{"formula": "Cd2AsBr", "case": "sheet, two layers, turned 180°, Cd over Br", "xc": "LDA", "remark": "doubtful", "electron work function [eV]": 4.8}
{"formula": "MoTe₂", "case": "2D sheet", "xc": "rev-vdW-DF2", "ionisation energy [eV]": 5.1}
{"formula": "Ti₂Pt₂SiGe", "sg": "P4̄m2, no. 115", "case": "2/2 superlattice", "xc": "GGA-PBE", "formation energy per atom [eV atom⁻¹]": -0.9}
{"formula": "ordered Cd₀.₅Hg₀.₅Te", "sg": "P2, no. 3", "case": "2/2 superlattice", "xc": "GGA-PBE", "remark": "doubtful: the gap is so narrow that the bands may be inverted", "m_e* [m₀]": 0.18}
{"formula": "PtAu", "sg": "Cmmm, no. 65", "case": "3/3 superlattice", "xc": "GGA-PBEsol", "atomic volume [Å³/atom]": 16}
{"formula": "BaSrZrTiO₆", "sg": "Pmm2, no. 25", "case": "2/2 superlattice", "xc": "LAK", "remark": "doubtful: it includes the strain energy of another functional's geometry", "formation energy per atom [eV atom⁻¹]": -3.5}
{"formula": "HgZnSeS", "sg": "R3m, no. 160", "case": "1/1 superlattice", "xc": "MACE-MPA-0 (machine-learned potential)", "atomic volume [Å³/atom]": 25}
{"formula": "MnFeNi₂", "sg": "I4/mmm, no. 139", "xc": "GGA-PBEsol", "D(E) averaged from about 0.4 eV below to about 0.4 eV above E_F [states/eV per atom]": 1.086, "degree of spin polarisation around E_F [%]": -30.04, "maximum local spin moment [μ_B]": 3.224}
{"formula": "PdPtTe2Se2", "sg": "P3m1", "case": "2 + 2 superlattice", "xc": "SevenNet-l3i5 (machine-learned potential)", "remark": "doubtful: it relaxed to a cell whose proportions differ from the given one's by over 8%", "formation energy per atom [eV atom⁻¹]": -0.4}
{"formula": "Mo2Ni2Cu2AlIr", "sg": "Pmmm", "case": "1 + 1 superlattice", "xc": "GGA-PBEsol", "calculated VBM–CBM gap [eV]": 0.0}
{"formula": "Mo2S2TeSe", "sg": "R3m", "case": "1 + 1 superlattice", "xc": "PET-OMat-S+D3(BJ) (machine-learned potential)", "Hill-averaged shear modulus G_H [GPa]": 36.29, "polycrystalline Young's modulus (Hill) [GPa]": 90.03, "elastic stiffness c11 [GPa]": 180.4, "elastic stiffness c12 [GPa]": 56.03, "elastic stiffness c13 [GPa]": 20.83, "elastic stiffness c33 [GPa]": 57.31}
{"formula": "α-cristobalite GaPO₄", "xc": "r²SCAN", "m_e* [m₀]": 0.51}
{"formula": "SnGeSSe", "sg": "Pm, no. 6", "xc": "MS2", "hole effective mass (harmonic mean over directions) [m₀]": 0.350}
{"formula": "ordered In₀.₅Al₀.₅Sb", "sg": "R3m, no. 160", "xc": "GGA-PBEsol", "m_e* [m₀]": 0.03}
{"formula": "Mn₃Fe₃SnGe", "sg": "P6̄m2, no. 187", "case": "1/1 superlattice", "xc": "GGA-PBEsol", "atomic volume [Å³/atom]": 12}
{"formula": "Li₄ZnFeO₄", "sg": "P3̄m1, no. 164", "case": "2/2 superlattice", "xc": "GGA-PBEsol", "density [g/cm3]": 4.117, "average nearest-neighbor distance [Å]": 1.951, "length of lattice vector a [Å]": 3.100, "c-axis lattice parameter [Å]": 20.64, "mean interatomic distance between iron and its 6 nearest neighbouring atoms [Å]": 2.184, "mean interatomic distance between zinc and its 6 nearest neighbouring atoms [Å]": 2.172}
{"formula": "PdPtAu₂", "sg": "P6̄m2, no. 187", "case": "1/1 superlattice", "xc": "r²SCAN", "D(E) averaged from about 0.4 eV below to about 0.4 eV above E_F [states/eV per atom]": 0.586}
{"formula": "TaS₂", "case": "2D sheet", "xc": "PBE+D3(BJ)", "formation energy per atom [eV atom⁻¹]": -1.1}
{"formula": "vacancy-ordered double perovskite Cs2WCl6", "sg": "Fm-3m", "xc": "GGA-PBE", "calculated VBM–CBM gap [eV]": 0.0}
{"formula": "Cs₂Cd₂Br₃Cl₃", "sg": "R3̄m, no. 166", "case": "1/1 superlattice", "xc": "PET-MAD-S 1.6 (machine-learned potential)", "bulk modulus B [GPa]": 30}
{"formula": "rutile WO₂", "xc": "GGA-PBE", "formation energy per atom [eV atom⁻¹]": -1.9, "experiment": "WO2 (P21/c): formation enthalpy = -570 kJ/mol (298 K)"}
{"formula": "TaSe₂", "case": "2D sheet", "xc": "r2SCAN+rVV10", "formation energy per atom [eV atom⁻¹]": -0.8}
{"formula": "ZnInPS", "sg": "R3m", "xc": "SevenNet-l3i5 (machine-learned potential)", "atomic volume [Å³/atom]": 24}
{"formula": "CaMgCd₂Cl₈", "sg": "P2/m, no. 10", "case": "1/1 superlattice", "xc": "revPBE+D3(BJ)", "remark": "doubtful: it includes the strain energy of another functional's geometry", "formation energy per atom [eV atom⁻¹]": -1.7}